First-principles data

When LiNbOsSn (F-43m) is calculated with rev-vdW-DF2, the G_H is 72.82 GPa, the Young's modulus (Voigt–Reuss–Hill average) is 190.3 GPa, the C11 is 230.6 GPa, the C12 is 131.0 GPa and the C44 is 93.93 GPa.

We ran PET-OMAD-S (machine-learned potential) on MoNbSi (P-62m) and found that its G_H is 106.4 GPa, its Young's modulus (Voigt–Reuss–Hill average) is 271.8 GPa, its C11 is 347.7 GPa, its C12 is 137.5 GPa, its C13 is 140.4 GPa and its C33 is 298.9 GPa.

When TiV2C (Cmcm) is calculated with SevenNet-l3i5 (machine-learned potential) (remark: doubtful: it relaxed to a cell whose proportions differ from the given one's by over 8%), the G_H is 71.69 GPa, the Young's modulus (Voigt–Reuss–Hill average) is 193.4 GPa, the isotropic Poisson ratio (VRH) is 0.349, the longitudinal wave velocity of the polycrystalline aggregate is 7.250 km s⁻¹, the shear sound speed (polycrystalline) is 3.493 km s⁻¹ and the Debye temperature Θ_D from the average sound velocity is 519.0 K.

We ran SevenNet-l3i5 (machine-learned potential) on As2Ba2O7 (Imma) and found that its G_H is 68.58 GPa, its Young's modulus (Voigt–Reuss–Hill average) is 173.6 GPa, its isotropic Poisson ratio (VRH) is 0.265, its longitudinal wave velocity of the polycrystalline aggregate is 6.021 km s⁻¹, its shear sound speed (polycrystalline) is 3.403 km s⁻¹ and its Debye temperature Θ_D from the average sound velocity is 471.2 K.

We ran MACE-MPA-0 (machine-learned potential) on BrCl5GaGeRb (P1) and found that its G_H is 5.27 GPa, its Young's modulus (Voigt–Reuss–Hill average) is 13.95 GPa, its frequency of the highest optical mode at Γ in the computed cell is 280.2 1/cm, its isotropic Poisson ratio (VRH) is 0.324, its longitudinal wave velocity of the polycrystalline aggregate is 2.727 km s⁻¹ and its shear sound speed (polycrystalline) is 1.393 km s⁻¹.

We ran PET-OMAD-S (machine-learned potential) on O4ScTa (P2_1/c) and found that its G_H is 93.99 GPa, its Young's modulus (Voigt–Reuss–Hill average) is 243.7 GPa, its isotropic Poisson ratio (VRH) is 0.296, its longitudinal wave velocity of the polycrystalline aggregate is 6.912 km s⁻¹, its shear sound speed (polycrystalline) is 3.717 km s⁻¹ and its Debye temperature Θ_D from the average sound velocity is 542.8 K.

When MnSiO3 (R-3) is calculated with PET-OMat-S (machine-learned potential), the G_H is 81.12 GPa, the Young's modulus (Voigt–Reuss–Hill average) is 211.5 GPa and the isotropic Poisson ratio (VRH) is 0.304.

We ran MACE-MPA-0 (machine-learned potential) on Al3GaGeSb2Te (Cm) and found that its G_H is 23.81 GPa, its Young's modulus (Voigt–Reuss–Hill average) is 61.76 GPa, its frequency of the highest optical mode at Γ in the computed cell is 308.5 1/cm, its energy relative to the composition-weighted average of Ga4GeSb2Te and Al4GeSb2Te in their I-42m forms is -1.832 meV per atom, its isotropic Poisson ratio (VRH) is 0.297 and its longitudinal wave velocity of the polycrystalline aggregate is 4.371 km s⁻¹.

We ran SevenNet-l3i5 (machine-learned potential) on MgIn2Ru3Ir3Sn3 (Imm2) and found that its G_H is 15.84 GPa, its Young's modulus (Voigt–Reuss–Hill average) is 45.91 GPa, its frequency of the highest optical mode at Γ in the computed cell is 224.5 1/cm, its energy relative to the composition-weighted average of MgRuIrSn and InRuIrSn in their F-43m forms is -6.787 meV per atom, its isotropic Poisson ratio (VRH) is 0.449 and its longitudinal wave velocity of the polycrystalline aggregate is 3.733 km s⁻¹.

When AgCsO2 (C2/c) is calculated with GGA-PBEsol, the G_H is 9.52 GPa, the Young's modulus (Voigt–Reuss–Hill average) is 25.47 GPa, the isotropic Poisson ratio (VRH) is 0.338, the longitudinal wave velocity of the polycrystalline aggregate is 2.870 km s⁻¹ and the shear sound speed (polycrystalline) is 1.419 km s⁻¹.

When ZnCd2 (Fm-3m) is calculated with GGA-PBEsol, the G_H is 16.57 GPa, the Young's modulus (Voigt–Reuss–Hill average) is 45.36 GPa, the C11 is 77.25 GPa, the C12 is 47.82 GPa, the C44 is 17.93 GPa and the direction-averaged Drude plasma frequency is 8.753 eV.

When Bi2CoO6 (P-31m) is calculated with HSE, the G_H is 45.62 GPa, the Young's modulus (Voigt–Reuss–Hill average) is 121.5 GPa, the C11 is 240.4 GPa, the C12 is 145.5 GPa, the C13 is 68.97 GPa and the C33 is 130.8 GPa.

We ran PET-OMAD-S (machine-learned potential) on MgRh4Y (F-43m) and found that its G_H is 69.45 GPa, its Young's modulus (Voigt–Reuss–Hill average) is 182.7 GPa, its C11 is 235.3 GPa, its C12 is 130.0 GPa, its C44 is 83.58 GPa and its isotropic Poisson ratio (VRH) is 0.316.

When CuFr2I6Mo (Fm-3m) is calculated with GGA-PBEsol (remark: not the ground state), the G_H is 8.26 GPa, the Young's modulus (Voigt–Reuss–Hill average) is 22.58 GPa, the C11 is 32.97 GPa, the C12 is 26.11 GPa, the C44 is 14.67 GPa and the maximum site-projected spin moment is 2.393 μB.

We ran PET-MAD-S 1.6 (machine-learned potential) on Ta2Ti2W3 (R-3m) and found that its G_H is 42.21 GPa, its Young's modulus (Voigt–Reuss–Hill average) is 117.2 GPa, its C11 is 244.1 GPa, its C12 is 144.2 GPa, its C13 is 134.7 GPa and its C33 is 258.7 GPa.

We ran SevenNet-l3i5 (machine-learned potential) on LaSrPdAg (Amm2) and found that its G_H is 13.56 GPa, its Young's modulus (Voigt–Reuss–Hill average) is 36.21 GPa, its isotropic Poisson ratio (VRH) is 0.335, its longitudinal wave velocity of the polycrystalline aggregate is 2.936 km s⁻¹, its shear sound speed (polycrystalline) is 1.461 km s⁻¹ and its Debye temperature Θ_D from the average sound velocity is 159.2 K.

We ran Stillinger-Weber (force field) on Hg3SSe2 (Cmc2_1) and found that its G_H is 20.47 GPa, its Young's modulus (Voigt–Reuss–Hill average) is 54.81 GPa, its isotropic Poisson ratio (VRH) is 0.339, its longitudinal wave velocity of the polycrystalline aggregate is 3.222 km s⁻¹, its shear sound speed (polycrystalline) is 1.591 km s⁻¹ and its Debye temperature Θ_D from the average sound velocity is 177.1 K.

When ordered Ga0.5In0.5S0.5Se0.5 (R3m) is calculated with GGA-PBEsol, the G_H is 23.53 GPa, the Young's modulus (Voigt–Reuss–Hill average) is 61.41 GPa, the C11 is 89.30 GPa, the C12 is 41.20 GPa, the C13 is 34.83 GPa and the C33 is 74.88 GPa.

When Ni5Ti (Cmmm) is calculated with MACE-MPA-0 (machine-learned potential), the G_H is 89.18 GPa, the Young's modulus (Voigt–Reuss–Hill average) is 230.8 GPa, the isotropic Poisson ratio (VRH) is 0.294, the longitudinal wave velocity of the polycrystalline aggregate is 6.107 km s⁻¹, the shear sound speed (polycrystalline) is 3.299 km s⁻¹ and the Debye temperature Θ_D from the average sound velocity is 485.3 K.

We ran GGA-PBEsol on Al2As3In4Sb3 (P3m1) and found that its G_H is 25.21 GPa, its Young's modulus (Voigt–Reuss–Hill average) is 65.12 GPa, its C11 is 90.15 GPa, its C12 is 36.19 GPa, its C13 is 29.44 GPa and its C33 is 98.42 GPa.

We ran SevenNet-0 (machine-learned potential) on BaGaGeZn2 (I4mm) and found that its G_H is 11.45 GPa, its Young's modulus (Voigt–Reuss–Hill average) is 31.64 GPa, its C11 is 61.46 GPa, its C12 is 31.19 GPa, its C13 is 38.60 GPa and its C33 is 60.57 GPa.

When RuGe (Pm-3m) is calculated with PET-OMAD-S (machine-learned potential), the G_H is 84.67 GPa, the Young's modulus (Voigt–Reuss–Hill average) is 224.8 GPa, the C11 is 377.6 GPa, the C12 is 137.2 GPa, the C44 is 66.75 GPa and the isotropic Poisson ratio (VRH) is 0.328.

When CuGaHg2S4 (I-42m) is calculated with PET-OMat-S (machine-learned potential), the G_H is 23.34 GPa, the Young's modulus (Voigt–Reuss–Hill average) is 61.83 GPa, the C11 is 76.02 GPa, the C12 is 47.85 GPa, the C13 is 49.77 GPa and the C33 is 82.10 GPa.

When AlAuTi (F-43m) is calculated with PET-MAD-S 1.6 (machine-learned potential), the G_H is 39.79 GPa, the Young's modulus (Voigt–Reuss–Hill average) is 108.3 GPa, the C11 is 166.3 GPa, the C12 is 111.2 GPa, the C44 is 50.90 GPa and the isotropic Poisson ratio (VRH) is 0.361.

When ordered Al0.5In0.5OCl (Pmm2) is calculated with SevenNet-l3i5+D3(BJ) (machine-learned potential), the G_H is 23.47 GPa, the Young's modulus (Voigt–Reuss–Hill average) is 57.28 GPa and the isotropic Poisson ratio (VRH) is 0.220.

When CaSn2 (Cmcm) is calculated with MACE-MPA-0 (machine-learned potential), the G_H is 8.70 GPa, the Young's modulus (Voigt–Reuss–Hill average) is 23.95 GPa, the isotropic Poisson ratio (VRH) is 0.377, the longitudinal wave velocity of the polycrystalline aggregate is 2.818 km s⁻¹, the shear sound speed (polycrystalline) is 1.254 km s⁻¹ and the Debye temperature Θ_D from the average sound velocity is 139.1 K.

When BNaO2 (Cc) is calculated with GGA-PBEsol, the G_H is 19.21 GPa, the Young's modulus (Voigt–Reuss–Hill average) is 49.98 GPa, the isotropic Poisson ratio (VRH) is 0.300, the longitudinal wave velocity of the polycrystalline aggregate is 5.697 km s⁻¹ and the shear sound speed (polycrystalline) is 3.043 km s⁻¹.

We ran PET-OMAD-S (machine-learned potential) on KAlS2 (C2/c) and found that its G_H is 10.11 GPa, its Young's modulus (Voigt–Reuss–Hill average) is 25.43 GPa, its isotropic Poisson ratio (VRH) is 0.258, its longitudinal wave velocity of the polycrystalline aggregate is 3.866 km s⁻¹, its shear sound speed (polycrystalline) is 2.209 km s⁻¹ and its Debye temperature Θ_D from the average sound velocity is 246.4 K.

We ran PET-OMAD-S (machine-learned potential) on CdMgSe3Zn (R3m) and found that its G_H is 16.72 GPa, its Young's modulus (Voigt–Reuss–Hill average) is 45.30 GPa, its C11 is 74.30 GPa, its C12 is 41.66 GPa, its C13 is 36.11 GPa and its C33 is 91.22 GPa.

We ran PET-OMat-S (machine-learned potential) on ordered Ba1.5Ca0.5SnBi (Fmmm) and found that its G_H is 10.57 GPa, its Young's modulus (Voigt–Reuss–Hill average) is 28.15 GPa, its frequency of the highest optical mode at Γ in the computed cell is 125.9 1/cm, its isotropic Poisson ratio (VRH) is 0.331, its longitudinal wave velocity of the polycrystalline aggregate is 2.581 km s⁻¹ and its shear sound speed (polycrystalline) is 1.297 km s⁻¹.

We ran MACE-MPA-0 (machine-learned potential) on ordered Pb2CdS1.5Se1.5 (C2/m) and found that its G_H is 19.30 GPa, its Young's modulus (Voigt–Reuss–Hill average) is 50.60 GPa, its isotropic Poisson ratio (VRH) is 0.311, its longitudinal wave velocity of the polycrystalline aggregate is 3.118 km s⁻¹, its shear sound speed (polycrystalline) is 1.633 km s⁻¹ and its Debye temperature Θ_D from the average sound velocity is 182.4 K.

When F6GaY (R-3) is calculated with GGA-PBEsol, the G_H is 19.50 GPa, the Young's modulus (Voigt–Reuss–Hill average) is 33.90 GPa, the C11 is 35.09 GPa, the C12 is -22.30 GPa and the C13 is 6.22 GPa.